We ran DFT (PBEsol) on tetragonal Cu3BiSe4 in #121 and found that its optical reflectivity at a wavelength of 589 nm is 30.89 %, its refractive index n (λ = 589 nm) is 2.846, its extinction coefficient k at 589 nm is 1.296, its refractive index n (λ = 193 nm) is 1.637 and its extinction coefficient k at 193 nm is 2.179.
When orthorhombic Ti3Ir2PdGaAl2 in #38 is calculated with LAK, the optical reflectivity at a wavelength of 589 nm is 54.19 %, the refractive index n (λ = 589 nm) is 3.499, the extinction coefficient k at 589 nm is 3.211, the refractive index n (λ = 193 nm) is 1.379 and the extinction coefficient k at 193 nm is 2.173.
We ran r2SCAN meta-GGA on orthorhombic Mo5V3 in #65 and found that its optical reflectivity at a wavelength of 589 nm is 60.54 % and its refractive index n (λ = 193 nm) is 0.743.
We ran DFT (PBEsol) on orthorhombic CaLi4P2 in #65 and found that its optical reflectivity at a wavelength of 589 nm is 32.01 %, its refractive index n (λ = 589 nm) is 2.254, its extinction coefficient k at 589 nm is 1.635, its refractive index n (λ = 193 nm) is 1.260 and its extinction coefficient k at 193 nm is 1.635.
We ran AM05 on orthorhombic Pb3SnSe3Te in #38 (-3% biaxial strain in the (001) plane) and found that its optical reflectivity at a wavelength of 589 nm is 64.57 %, its refractive index n (λ = 589 nm) is 5.666, its extinction coefficient k at 589 nm is 4.419, its refractive index n (λ = 193 nm) is 1.297 and its extinction coefficient k at 193 nm is 1.429.
When cubic MgTaCo2 in #225 (on the lattice of MgTaIr2) is calculated with N12, the optical reflectivity at a wavelength of 589 nm is 54.90 %, the refractive index n (λ = 589 nm) is 3.901, the extinction coefficient k at 589 nm is 3.253, the refractive index n (λ = 193 nm) is 1.170 and the extinction coefficient k at 193 nm is 1.776.
When trigonal H2Ca2O3 in #164 (+0.8% uniaxial strain along [11-20]) is calculated with HSE06+BSE, the optical reflectivity at a wavelength of 589 nm is 8.765 % and the refractive index n (λ = 589 nm) is 1.841.
We ran DFT (PBEsol) on tetragonal Ni2Al3 in #139 and found that its optical reflectivity at a wavelength of 589 nm is 60.31 %, its refractive index n (λ = 589 nm) is 2.852, its extinction coefficient k at 589 nm is 3.729, its refractive index n (λ = 193 nm) is 1.197 and its extinction coefficient k at 193 nm is 2.393.
When monoclinic ordered Hf0.5Ti1.5Si0.25Ge0.75 in #5 is calculated with r2SCAN meta-GGA, the optical reflectivity at a wavelength of 589 nm is 52.97 %, the refractive index n (λ = 589 nm) is 3.320, the extinction coefficient k at 589 nm is 3.094, the refractive index n (λ = 193 nm) is 1.728 and the extinction coefficient k at 193 nm is 2.483.
Measurements on unstrained Si3N4 (phase not stated) find a refractive index of 2 (at 500 nm). When gamma-Si3N4 (+3% biaxial strain in the (111) plane) is calculated with HSE06+BSE, the optical reflectivity at a wavelength of 589 nm is 15.99 % and the refractive index n (λ = 589 nm) is 2.332.
We ran r2SCAN meta-GGA on Cu3Au-type TiPt3 (-2% uniaxial strain along [110]) and found that its optical reflectivity at a wavelength of 589 nm is 61.70 %, its refractive index n (λ = 589 nm) is 5.445, its extinction coefficient k at 589 nm is 3.916, its refractive index n (λ = 193 nm) is 1.246 and its extinction coefficient k at 193 nm is 1.927.
When tetragonal Sc5IrIn4 in #123 (-0.5% biaxial strain in the (001) plane) is calculated with DFT (PBEsol), the optical reflectivity at a wavelength of 589 nm is 53.89 %, the refractive index n (λ = 589 nm) is 3.165, the extinction coefficient k at 589 nm is 3.179, the refractive index n (λ = 193 nm) is 0.758 and the extinction coefficient k at 193 nm is 2.337.
When rhombohedral ordered Mg0.25Hg0.75S0.5Se0.5 in #160 (+2% biaxial strain in the (0001) plane, other dimensions held) is calculated with DFT (PBEsol), the optical reflectivity at a wavelength of 589 nm is 27.89 %, the refractive index n (λ = 589 nm) is 2.999, the extinction coefficient k at 589 nm is 0.802, the refractive index n (λ = 193 nm) is 2.111 and the extinction coefficient k at 193 nm is 1.669.
We ran DFT (PBEsol) on tetragonal Zr2WSi2 in #127 (+2.4% biaxial strain in the (001) plane, other dimensions held) and found that its optical reflectivity at a wavelength of 589 nm is 49.05 %, its refractive index n (λ = 589 nm) is 3.531, its extinction coefficient k at 589 nm is 2.682, its refractive index n (λ = 193 nm) is 2.153 and its extinction coefficient k at 193 nm is 2.594.
We ran DFT (PBEsol) on monoclinic Ru2As3Bi in #6 and found that its optical reflectivity at a wavelength of 589 nm is 50.17 %, its refractive index n (λ = 589 nm) is 5.173, its extinction coefficient k at 589 nm is 1.848, its refractive index n (λ = 193 nm) is 1.160 and its extinction coefficient k at 193 nm is 2.525.
We ran SG4 on tetragonal CoPt2Ni3Si6 in #99 and found that its optical reflectivity at a wavelength of 589 nm is 50.32 %, its refractive index n (λ = 589 nm) is 3.489, its extinction coefficient k at 589 nm is 2.818, its refractive index n (λ = 193 nm) is 1.914 and its extinction coefficient k at 193 nm is 2.528.
Experimentally, unstrained SrO (rock-salt, Fm-3m) has a refractive index of 1.87 (at 589 nm). We ran HSE06+BSE on hexagonal SrO in #194 (-2% biaxial strain in the (11-20) plane) and found that its optical reflectivity at a wavelength of 589 nm is 12.59 % and its refractive index n (λ = 589 nm) is 2.100.
We ran SG4 on inverse perovskite Sr3GeO in #62 and found that its optical reflectivity at a wavelength of 589 nm is 45.31 %, its refractive index n (λ = 589 nm) is 3.645, its extinction coefficient k at 589 nm is 2.255, its refractive index n (λ = 193 nm) is 1.087 and its extinction coefficient k at 193 nm is 1.328.
When tetragonal Sc4FePd in #123 (on the lattice of Sc4FeCo) is calculated with r2SCAN meta-GGA, the optical reflectivity at a wavelength of 589 nm is 51.13 %, the refractive index n (λ = 589 nm) is 2.468, the extinction coefficient k at 589 nm is 2.859, the refractive index n (λ = 193 nm) is 1.095 and the extinction coefficient k at 193 nm is 2.127.
We ran r2SCAN meta-GGA on tetragonal SrCoCuGa2 in #123 and found that its optical reflectivity at a wavelength of 589 nm is 48.73 %, its refractive index n (λ = 589 nm) is 4.388, its extinction coefficient k at 589 nm is 2.282, its refractive index n (λ = 193 nm) is 1.315 and its extinction coefficient k at 193 nm is 1.861.
When tetragonal Pt4NiCu5 in #123 (+2% biaxial strain in the (001) plane) is calculated with DFT (PBEsol), the optical reflectivity at a wavelength of 589 nm is 60.96 %, the refractive index n (λ = 589 nm) is 2.404, the refractive index n (λ = 193 nm) is 1.483 and the extinction coefficient k at 193 nm is 1.566.
As measured, unstrained In (I4/mmm) has a refractive index of 1.39 (at 700 nm). When tetragonal In in #139 (+2% uniaxial strain along [001]) is calculated with r2SCAN meta-GGA, the optical reflectivity at a wavelength of 589 nm is 88.84 %, the refractive index n (λ = 589 nm) is 1.151, the extinction coefficient k at 589 nm is 6.055, the refractive index n (λ = 193 nm) is 0.123 and the extinction coefficient k at 193 nm is 1.828.
We ran r2SCAN meta-GGA on tetragonal La2Pt4InCd3 in #115 and found that its optical reflectivity at a wavelength of 589 nm is 56.52 %, its refractive index n (λ = 589 nm) is 1.799, its extinction coefficient k at 589 nm is 2.953, its refractive index n (λ = 193 nm) is 1.191 and its extinction coefficient k at 193 nm is 1.520.
We ran r2SCAN meta-GGA on Rb2LiAgBr2Cl2 in Pmm2 and found that its optical reflectivity at a wavelength of 589 nm is 7.857 %, its refractive index n (λ = 589 nm) is 1.779, its extinction coefficient k at 589 nm is 0.000, its refractive index n (λ = 193 nm) is 2.163 and its extinction coefficient k at 193 nm is 0.344.
We ran TPSSh on SrO2 in Pnma and found that its optical reflectivity at a wavelength of 589 nm is 6.565 %, its refractive index n (λ = 589 nm) is 1.689, its extinction coefficient k at 589 nm is 0.000, its refractive index n (λ = 193 nm) is 1.848 and its extinction coefficient k at 193 nm is 0.142.
We ran HSE06 hybrid DFT on tetragonal WO3 in #130 (-0.75% uniaxial strain along [001]) (remark: doubtful) and found that its optical reflectivity at a wavelength of 589 nm is 21.62 % and its extinction coefficient k at 589 nm is 0.001.
We ran MS1 on trigonal Ti3NbAl2N2 in #156 and found that its optical reflectivity at a wavelength of 589 nm is 45.78 %, its refractive index n (λ = 589 nm) is 3.656, its extinction coefficient k at 589 nm is 2.301, its refractive index n (λ = 193 nm) is 1.643 and its extinction coefficient k at 193 nm is 2.601.
When tetragonal YCoIn5 in #123 (+2.4% uniaxial strain along [001]) is calculated with TM, the optical reflectivity at a wavelength of 589 nm is 66.59 %, the refractive index n (λ = 589 nm) is 3.508, the extinction coefficient k at 589 nm is 4.656, the refractive index n (λ = 193 nm) is 0.664 and the extinction coefficient k at 193 nm is 2.219.
We ran G0W0+BSE on rhombohedral Cd2BiSbO6 in #148 and found that its optical reflectivity at a wavelength of 589 nm is 17.44 % and its refractive index n (λ = 589 nm) is 2.434.
We ran rev-vdW-DF2 on orthorhombic WTe2 in #64 and found that its optical reflectivity at a wavelength of 589 nm is 53.40 %, its refractive index n (λ = 589 nm) is 3.153, its extinction coefficient k at 589 nm is 3.134, its refractive index n (λ = 193 nm) is 1.842 and its extinction coefficient k at 193 nm is 2.136.
When tetragonal Bi2FeAlO6 in #123 is calculated with r2SCAN+rVV10, the optical reflectivity at a wavelength of 589 nm is 27.93 %, the refractive index n (λ = 589 nm) is 3.241, the extinction coefficient k at 589 nm is 0.027, the refractive index n (λ = 193 nm) is 1.764 and the extinction coefficient k at 193 nm is 2.224.
We ran r2SCAN meta-GGA on CrRuFeGa in F-43m (on the lattice of CrRuFeAl) and found that its optical reflectivity at a wavelength of 589 nm is 60.55 %, its refractive index n (λ = 589 nm) is 4.031, its refractive index n (λ = 193 nm) is 1.226 and its extinction coefficient k at 193 nm is 2.194.